{"formula": "ClCu", "sg": "P4_2/ncm, tetragonal", "case": "atomically thin sheet, 3L", "xc": "hybrid DFT (HSE06)", "ionization energy [eV]": 6.8}
{"formula": "ZrAl", "sg": "P4/mmm", "xc": "PET-MAD-S 1.6 (machine-learned potential)", "volume [Å³ per atom]": 19}
{"formula": "hexagonal Ta5Si3", "sg": "P63/mcm", "case": "Nb substituting for Ta (8-fold site), 1 in 20", "xc": "DFT (PBEsol)", "substitution energy [eV]": -0.2}
{"formula": "BiSSe2Y", "sg": "R3m, rhombohedral", "case": "atomically thin sheet, 3L", "xc": "optB86b-vdW", "remark": "doubtful: the smearing may have much effect on the result", "ionization energy [eV]": 4.4}
{"formula": "ordered Mg0.5Zn0.5F2", "sg": "Cmmm, orthorhombic", "case": "neutral Mg on the Zn site, 24-atom supercell, elemental reference states", "xc": "DFT (PBE)", "remark": "doubtful: it includes the strain energy of another functional's geometry", "formation energy [eV]": -3.8}
{"formula": "Fe7Co", "sg": "Im-3m", "xc": "DFT (PBE)", "volume [Å³ per atom]": 11}
{"formula": "LiO3Ta(0 1 0) slab", "sg": "Cmcm, orthorhombic", "case": "15.1 Å slab", "xc": "PET-OMat-S+D3(BJ) (machine-learned potential)", "surface energy [J/m²]": 2.9}
{"formula": "Al3As6Ga2In", "sg": "P1, triclinic", "xc": "HSEsol", "remark": "doubtful: it includes the strain energy of another functional's geometry", "energy of mixing from In2GaAs3 and Al2GaAs3 in the Cm structure [meV/atom]": 1.830}